Computed values

Task: estimate the r2SCAN meta-GGA result for Mg at the Σ13 (510)[001] symmetric tilt grain boundary in bcc Mo (substituting for Mo 1.3 Å from the boundary plane, one solute atom per 0.76 nm²) (remark: this method missed its lab check).
Answer: segregation energy from substitutional solution in bulk molybdenum (negative when the solute is bound) -0.09 eV